Computed values

YOs₃B₂ (P6/mmm); MACE-MPA-0 (machine-learned potential); bulk modulus K: 228 GPa
ZrRuCoGa (F-43m); PET-OMat-S (machine-learned potential); bulk modulus K: 179 GPa